Task: estimate the an optimally tuned hybrid with spin-orbit coupling result for monoclinic SrBiO₃.
Answer: theoretical band gap 1.25 eV

Task: estimate the r²SCAN+rVV10 result for Ba₂BeAlO₃N [C2/m].
Answer: formation energy -2.58 eV per atom

Task: estimate the r²SCAN+rVV10, against HSE06's band edges result for a Te atom occupying an I lattice site in Tl₂ThI₆ [C2/c].
Answer: defect's donor level, below the conduction-band bottom 1.80 eV, dopant acceptor level above the valence-band top 1.10 eV and defect's deepest level, from the nearer band edge 1.10 eV

Q: What does r2SCAN meta-GGA give for Li₁₄UZr₆N₁₄ [P-3]?
A: The formation energy is -1.28 eV per atom.